Relaxed structures from a DFT study of interstitial O near the interface of Hf0.5Zr0.5O2/SiO2 on Si(001)

They can include metastable forms and reference structures, such as a clean host or a free molecule. Learned potentials proposed many of the starting structures, and made any amorphous part.

A periodic cell (H4Hf17O131Si122Zr16), relaxed in HSE06:
290
Lattice="10.8885 0 0 0 10.8885 0 1.0861 -0.355 38.0228" pbc="T T T"
O 2.836 2.76 0.149
O 8.293 8.138 0.204
Si 4.015 3.883 0.279
Si 9.438 9.289 0.254
Si 1.581 1.756 0.412
Si 1.987 7.083 0.371
Si 4.084 9.422 0.422
Si 7.172 6.999 0.484
Si 7.492 1.819 0.574
Si 9.161 3.594 0.614
Si 0.218 8.174 1.532
Si 2.81 0.088 1.613
Si 5.657 2.817 1.643
Si 8.468 0.038 1.713
Si 3.01 5.492 1.71
Si 5.612 8.223 1.738
Si 8.269 5.406 1.778
Si 0.087 2.782 1.851
Si 4.252 1.428 2.96
Si 9.736 6.822 2.961
Si 1.504 9.566 2.981
Si 7.012 9.599 3.043
Si 1.544 4.187 3.06
Si 4.324 6.828 3.122
Si 9.768 1.315 3.192
Si 6.91 4.126 3.159
Si 5.616 0.087 4.35
Si 8.336 2.727 4.442
Si 2.921 2.779 4.375
Si 0.148 5.51 4.385
Si 2.887 8.225 4.357
Si 8.378 8.185 4.364
Si 0.242 -0.028 4.493
Si 5.629 5.493 4.529
Si 1.471 6.89 5.693
Si 4.258 9.619 5.703
Si 1.595 1.409 5.778
Si 6.96 1.394 5.787
Si 4.237 4.124 5.81
Si 9.72 4.116 5.775
Si 7.037 6.854 5.809
Si 9.705 9.525 5.786
Si 2.789 5.524 7.018
Si 8.347 0.018 7.119
Si 2.941 0.058 7.146
Si 0.218 2.757 7.139
Si 11.063 8.187 7.148
Si 5.639 8.288 7.057
Si 5.63 2.762 7.16
Si 8.385 5.464 7.177
Si 4.058 7.036 8.254
Si 4.325 1.383 8.53
Si 9.745 1.35 8.477
Si 7.104 3.996 8.527
Si 1.587 4.139 8.493
Si 9.756 6.81 8.539
Si 7.025 9.546 8.506
Si 1.523 9.59 8.47
O 4.846 5.986 9.187
Si 11.06 -0.007 9.847
Si 2.88 8.275 9.832
Si 5.708 0.025 9.875
Si 8.42 2.649 9.891
Si 2.994 2.796 9.853
Si 11.115 5.443 9.888
Si 8.377 8.162 9.884
Si 5.896 5.19 10.113
Si 1.607 1.369 11.082
Si 9.736 4.066 11.22
Si 1.631 6.805 11.204
Si 4.38 9.516 11.191
Si 7.062 1.317 11.315
Si 7.099 6.781 11.315
Si 9.735 9.509 11.275
Si 4.388 3.969 11.404
Si 3.017 0.067 12.419
Si 11.109 2.632 12.451
Si 3.024 5.49 12.597
Si 5.704 8.147 12.636
Si 11.156 8.143 12.586
Si 8.363 -0.079 12.715
Si 8.437 5.43 12.654
Si 5.738 2.625 12.769
Si 1.585 4.022 13.714
Si 1.709 9.587 13.754
Si 9.816 1.301 13.937
Si 4.318 1.238 14.008
Si 9.817 6.795 13.992
Si 7.067 4.089 14.072
Si 4.287 6.887 14.06
Si 7.028 9.44 14.166
Si 2.659 2.493 15.085
Si 11.014 5.148 15.11
Si 0.591 0.164 15.167
Si 8.784 2.945 15.223
Si 3.303 8.73 15.238
Si 5.89 5.741 15.33
Si 5.128 10.324 15.289
Si 8.28 7.822 15.48
O 1.58 1.384 15.606
O 9.913 4.049 15.695
O 7.104 6.735 15.773
H 0.924 5.737 16.204
O 3.057 3.316 16.427
O 8.232 2.176 16.555
O 11.239 10.233 16.569
H 5.411 -0.155 16.694
O 5.14 5.404 16.737
O 2.51 8.624 16.703
O 8.928 8.097 16.972
Si 1.316 9.353 17.549
O 6.51 3.56 17.894
Si 7.89 2.726 18.037
Si 2.605 3.378 17.977
O 10.064 5.927 18.002
O 1.092 3.989 18.117
Si 5.338 4.643 18.139
Si 9.81 7.514 18.214
O 11.246 8.254 18.244
O 9.244 3.495 18.528
O 2.672 1.898 18.593
O 3.854 4.194 18.643
Si 10.523 4.513 18.666
O 1.999 10.257 18.704
O 7.467 1.533 19.012
O 5.953 5.565 19.318
Si 2.075 0.754 19.544
O 9.035 7.751 19.646
O 11.454 1.242 19.914
O 6.652 10.106 20.007
O 10.731 4.769 20.239
Si 7.529 0.568 20.292
O 9.121 0.263 20.478
Si 6.376 5.217 20.843
O 2.936 0.601 20.895
Si 10.389 1.032 21.084
O 7.823 4.579 21.132
Si 9.211 8.009 21.242
Hf 5.998 8.824 21.334
O 5.283 4.186 21.483
O 6.357 6.693 21.529
O 10.383 8.968 21.611
O 7.076 1.229 21.682
O 3.26 5.783 21.721
Zr 9.727 4.486 21.847
O 10.039 2.424 21.91
O 4.151 8.26 21.938
O 7.864 8.589 22.047
O 9.338 6.612 22.107
O 2.856 3.172 22.211
Si 3.893 4.391 22.246
O 1.56 7.712 22.199
O 11.034 0.296 22.378
Si 3.025 7.21 22.425
O 5.429 10.278 22.624
Hf 3.136 1.066 22.806
O 11.284 4.809 23.192
Zr 0.696 9.247 23.16
O 2.59 9.99 23.316
Zr 7.586 6.658 23.367
Hf 6.583 0.877 23.574
O 4.886 1.947 23.608
O 1.588 1.845 23.763
O 3.844 4.615 23.901
O 6.467 5.042 23.873
Hf 10.436 1.572 23.981
O 8.41 2.005 24.041
O 8.855 4.897 23.978
O 3.347 7.226 24.095
O 5.879 7.633 24.098
Hf 1.846 3.85 24.226
Zr 4.441 9.221 24.173
O 11.469 7.852 24.719
O 10.626 -0.229 24.794
Zr 10.425 6.047 24.785
O 8.72 7.468 24.834
O 6.234 10.185 24.946
Hf 5.038 5.948 25.041
O 3.706 0.349 25.121
Zr 7.507 3.642 25.072
O 10.999 3.087 25.308
O 1.384 5.502 25.502
O 6.572 1.711 25.569
Zr 4.534 2.22 25.767
O 2.703 3.031 25.951
O 5.583 4.045 25.983
Hf 2.147 7.339 26.069
O 3.697 8.793 26.08
O 6.698 6.293 26.378
O 3.758 6.064 26.569
O 8.618 9.773 26.585
O 9.785 6.019 26.66
Zr 6.825 -0.231 26.816
Hf 8.3 7.6 26.841
Hf 10.529 10.462 26.841
O 1.458 0.798 26.922
O 1.266 9.142 26.932
O 7.983 3.771 26.97
Zr 3.018 10.493 26.967
O 9.934 1.488 27.121
Hf 0.923 2.736 27.214
O 4.704 0.915 27.396
O 6.518 8.823 27.625
Zr 6.493 4.946 27.95
O 1.894 6.896 28.109
O 9.959 7.938 28.102
O 7.266 1.164 28.235
O 10.384 3.941 28.263
O 2.239 3.783 28.391
Hf 8.869 2.528 28.455
O 4.905 3.686 28.513
Zr 3.351 5.491 28.56
O 8.02 6.193 28.603
Hf 9.952 5.883 28.819
O 5.2 6.423 28.914
O 2.763 9.725 28.948
O 10.608 10.349 28.93
Zr 11.704 8.533 29.05
Zr 5.597 1.907 29.262
O 0.904 1.884 29.434
O 7.288 3.483 29.476
Hf 5.768 8.353 29.458
O 5.397 10.484 29.698
O 3.729 1.522 29.959
O 11.063 6.953 30.191
O 9.244 1.89 30.34
Hf 2.345 2.978 30.279
O 2.891 5.11 30.444
O 7.373 8.236 30.453
Hf 3.604 10.383 30.587
Zr 10.874 0.504 30.655
O 9.541 4.678 30.82
O 4.414 8.5 30.971
O 0.888 9.378 30.964
O 5.836 2.524 31.323
Zr 7.91 3.268 31.48
O 1.96 0.873 31.674
O 1.047 3.705 31.73
Si 10.574 4.52 32.039
Si 7.711 8.438 32.015
O 3.493 3.394 32.142
O 7.07 4.966 32.157
Hf 11.157 7.882 32.218
O 2.396 7.232 32.334
O 9.17 7.88 32.273
O 9.875 0.138 32.369
O 7.466 9.984 32.392
Zr 2.508 5.203 32.547
Si 4.821 2.618 32.594
O 7.803 1.736 32.712
O 11.226 5.834 32.696
O 6.509 7.627 32.841
O 3.213 9.864 32.767
Si 8.403 0.277 33.011
O 4.257 1.139 32.975
O 4.738 5.985 33.037
Hf 4.059 7.979 33.029
Si 2.747 0.497 33.067
O 9.771 3.621 33.16
Si 6.383 5.977 33.176
O 5.421 3.337 33.928
O 11.183 8.738 34.008
O 1.922 0.806 34.384
O 2.435 5.258 34.502
O 8.243 0.097 34.631
O 7.193 5.867 34.584
Si 9.985 3.463 34.817
O 3.417 7.667 34.892
O 11.508 2.907 35.161
O 8.795 2.527 35.336
O 9.262 7.483 35.325
O 3.479 2.558 35.412
O 9.626 4.93 35.38
Si 10.749 8.169 35.442
Si 1.952 1.972 35.521
Si 5.102 2.822 35.456
Si 2.447 6.512 35.523
Si 7.806 1.274 35.645
O 6.197 1.608 35.605
Si 8.482 6.086 35.556
O 11.83 7.03 35.818
O 5.421 3.831 36.697
O 10.784 9.252 36.683
O 1.864 1.284 36.984
O 2.874 5.943 36.984
O 7.844 6.038 37.047
O 8.145 0.823 37.147
H 5.819 9.634 37.233
H 10.727 3.649 37.302
O 4.08 7.942 37.977

A periodic cell (H4Hf17O131Si122Zr16, charge +1, net moment 1 μB), relaxed in HSE06:
290
Lattice="10.8885 0 0 0 10.8885 0 1.0861 -0.355 38.0228" pbc="T T T"
O 2.83 2.768 0.18
O 8.292 8.144 0.232
Si 9.439 9.291 0.241
Si 4.012 3.886 0.267
Si 1.575 1.758 0.403
Si 1.99 7.081 0.354
Si 4.088 9.427 0.412
Si 7.173 6.997 0.474
Si 7.494 1.822 0.557
Si 9.164 3.598 0.602
Si 0.22 8.175 1.534
Si 2.813 0.092 1.614
Si 5.66 2.82 1.644
Si 8.467 0.043 1.714
Si 3.01 5.494 1.715
Si 5.612 8.226 1.739
Si 8.272 5.404 1.78
Si 0.082 2.785 1.854
Si 4.254 1.432 2.954
Si 9.737 6.824 2.953
Si 1.504 9.57 2.975
Si 7.014 9.6 3.036
Si 1.544 4.188 3.053
Si 4.322 6.835 3.117
Si 9.764 1.32 3.19
Si 6.909 4.13 3.157
Si 5.617 0.092 4.353
Si 8.334 2.733 4.45
Si 2.922 2.782 4.38
Si 0.146 5.511 4.389
Si 2.884 8.233 4.363
Si 8.379 8.186 4.368
Si 0.24 -0.024 4.495
Si 5.625 5.497 4.532
Si 1.472 6.891 5.69
Si 4.26 9.623 5.701
Si 1.594 1.411 5.775
Si 6.961 1.394 5.788
Si 4.239 4.126 5.811
Si 9.721 4.118 5.776
Si 7.036 6.855 5.808
Si 9.707 9.525 5.784
Si 2.789 5.527 7.024
Si 8.349 0.018 7.127
Si 0.218 2.758 7.146
Si 5.638 8.292 7.062
Si 2.94 0.062 7.152
Si 5.632 2.765 7.168
Si 8.383 5.465 7.184
Si 11.063 8.189 7.154
Si 4.059 7.038 8.259
Si 4.325 1.385 8.53
Si 9.746 1.351 8.479
Si 7.108 3.996 8.533
Si 1.587 4.14 8.494
Si 9.755 6.812 8.539
Si 7.025 9.546 8.507
Si 1.524 9.593 8.471
O 4.849 5.987 9.186
Si 2.879 8.279 9.837
Si 5.707 0.027 9.884
Si 11.059 -0.006 9.854
Si 8.422 2.648 9.901
Si 2.994 2.798 9.862
Si 11.115 5.446 9.895
Si 8.376 8.164 9.893
Si 5.896 5.192 10.118
Si 1.609 1.368 11.084
Si 9.738 4.067 11.223
Si 1.632 6.808 11.204
Si 4.382 9.514 11.193
Si 7.063 1.317 11.32
Si 7.101 6.781 11.32
Si 9.735 9.509 11.279
Si 4.39 3.968 11.408
Si 3.018 0.068 12.431
Si 11.111 2.632 12.462
Si 3.025 5.493 12.602
Si 5.706 8.148 12.647
Si 11.156 8.143 12.594
Si 8.363 -0.08 12.723
Si 8.437 5.431 12.665
Si 5.738 2.626 12.778
Si 1.587 4.027 13.714
Si 1.711 9.583 13.755
Si 9.818 1.298 13.938
Si 4.321 1.237 14.015
Si 9.821 6.794 13.997
Si 7.068 4.088 14.078
Si 4.285 6.889 14.063
Si 7.029 9.441 14.173
Si 2.659 2.498 15.095
Si 11.019 5.149 15.123
Si 0.592 0.16 15.177
Si 8.785 2.94 15.235
Si 5.887 5.74 15.343
Si 3.302 8.731 15.251
Si 5.13 10.326 15.302
Si 8.284 7.822 15.493
O 1.578 1.385 15.594
O 9.917 4.046 15.684
O 7.104 6.737 15.761
H 0.934 5.736 16.212
O 3.051 3.323 16.429
O 8.232 2.168 16.556
O 11.242 10.227 16.569
H 5.421 -0.15 16.703
O 5.134 5.41 16.741
O 2.507 8.62 16.704
O 8.93 8.096 16.975
Si 1.315 9.35 17.562
O 6.508 3.561 17.868
Si 7.884 2.725 18.041
Si 2.6 3.379 17.986
O 10.063 5.923 17.991
O 1.087 3.991 18.112
Si 5.338 4.641 18.145
Si 9.809 7.508 18.224
O 11.245 8.249 18.244
O 9.241 3.497 18.517
O 2.669 1.894 18.583
O 3.853 4.192 18.642
Si 10.52 4.513 18.673
O 2.003 10.259 18.703
O 7.452 1.536 19.012
O 5.96 5.559 19.316
Si 2.076 0.756 19.551
O 9.03 7.745 19.646
O 11.455 1.241 19.91
O 6.65 10.104 20
O 10.727 4.773 20.238
Si 7.526 0.565 20.291
O 9.12 0.268 20.46
Si 6.38 5.217 20.846
O 2.942 0.602 20.893
Si 10.386 1.033 21.08
O 7.826 4.574 21.125
Si 9.209 8.01 21.244
Hf 5.996 8.827 21.339
O 5.283 4.186 21.479
O 6.363 6.696 21.523
O 10.386 8.968 21.596
O 7.079 1.225 21.682
O 3.261 5.782 21.717
O 10.037 2.425 21.903
Zr 9.725 4.486 21.856
O 4.15 8.259 21.931
O 7.865 8.594 22.047
O 9.336 6.613 22.106
O 2.859 3.17 22.207
Si 3.894 4.39 22.244
O 1.559 7.711 22.193
O 11.026 0.294 22.373
Si 3.025 7.208 22.421
O 5.422 10.283 22.623
Hf 3.141 1.066 22.811
O 11.285 4.81 23.188
Zr 0.695 9.245 23.154
O 2.587 9.99 23.312
Zr 7.586 6.662 23.37
Hf 6.583 0.876 23.576
O 4.889 1.952 23.609
O 1.587 1.843 23.758
O 3.844 4.615 23.899
O 6.468 5.044 23.87
Hf 10.435 1.57 23.978
O 8.41 2.007 24.037
O 8.856 4.896 23.972
O 3.346 7.226 24.091
O 5.878 7.635 24.093
Hf 1.846 3.849 24.223
Zr 4.437 9.222 24.171
O 11.469 7.851 24.713
O 10.626 -0.23 24.79
Zr 10.426 6.046 24.783
O 8.723 7.468 24.834
O 6.233 10.183 24.943
Hf 5.037 5.949 25.037
O 3.705 0.35 25.115
Zr 7.507 3.641 25.07
O 10.999 3.087 25.303
O 1.384 5.501 25.5
O 6.573 1.71 25.569
Zr 4.535 2.223 25.766
O 2.702 3.03 25.948
O 5.584 4.046 25.98
Hf 2.146 7.339 26.064
O 3.696 8.793 26.077
O 6.698 6.293 26.375
O 3.757 6.064 26.567
O 8.618 9.772 26.583
O 9.784 6.016 26.658
Zr 6.825 -0.233 26.813
Hf 8.299 7.6 26.839
Hf 10.527 10.462 26.835
O 1.456 0.799 26.921
O 1.264 9.141 26.928
O 7.981 3.769 26.969
Zr 3.017 10.494 26.962
O 9.932 1.488 27.117
Hf 0.921 2.737 27.207
O 4.701 0.915 27.393
O 6.52 8.82 27.623
Zr 6.492 4.946 27.945
O 1.89 6.893 28.105
O 9.958 7.936 28.1
O 7.264 1.161 28.234
O 10.382 3.938 28.264
O 2.236 3.782 28.389
Hf 8.867 2.525 28.45
O 4.903 3.683 28.509
Zr 3.348 5.49 28.553
O 8.018 6.19 28.601
Hf 9.951 5.881 28.813
O 5.197 6.42 28.913
O 2.762 9.721 28.942
O 10.607 10.347 28.927
Zr 11.703 8.532 29.042
Zr 5.594 1.904 29.255
O 0.902 1.882 29.436
O 7.285 3.48 29.474
Hf 5.769 8.349 29.453
O 5.392 10.477 29.693
O 3.728 1.518 29.962
O 11.059 6.954 30.192
O 9.239 1.888 30.34
Hf 2.344 2.975 30.274
O 2.889 5.11 30.443
O 7.374 8.234 30.453
Zr 10.872 0.502 30.649
Hf 3.6 10.377 30.579
O 9.538 4.674 30.823
O 4.414 8.495 30.971
O 0.892 9.378 30.959
O 5.837 2.517 31.323
Zr 7.908 3.263 31.471
O 1.959 0.872 31.677
O 1.049 3.704 31.73
Si 10.575 4.518 32.038
Si 7.709 8.439 32.014
O 3.494 3.394 32.141
O 7.071 4.961 32.16
Hf 11.155 7.879 32.203
O 2.395 7.232 32.335
O 9.168 7.882 32.28
O 9.875 0.134 32.369
O 7.462 9.985 32.394
Zr 2.507 5.203 32.534
Si 4.82 2.616 32.589
O 7.806 1.74 32.723
O 11.225 5.833 32.696
O 6.509 7.626 32.842
O 3.218 9.863 32.77
Si 8.403 0.276 33.006
O 4.256 1.143 32.99
O 4.737 5.983 33.039
Hf 4.061 7.979 33.018
Si 2.749 0.495 33.064
O 9.778 3.619 33.166
Si 6.382 5.977 33.171
O 5.42 3.338 33.926
O 11.191 8.732 34.005
O 1.924 0.805 34.386
O 2.431 5.251 34.5
O 8.247 0.094 34.631
O 7.193 5.866 34.585
Si 9.988 3.462 34.814
O 3.421 7.666 34.895
O 11.509 2.907 35.176
O 9.267 7.481 35.338
O 8.803 2.527 35.352
O 3.481 2.555 35.432
Si 5.103 2.82 35.445
O 9.628 4.926 35.39
Si 10.757 8.163 35.432
Si 1.952 1.972 35.515
Si 8.485 6.082 35.546
Si 2.45 6.509 35.508
Si 7.808 1.274 35.635
O 6.2 1.611 35.613
O 11.838 7.033 35.837
O 5.418 3.828 36.697
O 10.782 9.25 36.68
O 1.862 1.284 36.986
O 2.882 5.939 36.978
O 7.848 6.038 37.046
O 8.139 0.817 37.146
H 5.82 9.639 37.224
H 10.746 3.67 37.303
O 4.082 7.945 37.989
